First-principles data

formula & case & functional & zinc–hydrogen distance for the bond that the reaction forms [Å] & zinc-hydrogen bond order from Mayer analysis for the bond that the reaction forms \\
\hline
the reactant complex of the gas-phase ligand exchange MoHCp(CO)3 + Zn(C2H5)2 → Mo(C2H5)Cp(CO)3 + ZnH(C2H5) & singlet & ωB97X-D3(BJ) & 2.25 & 0.07 \\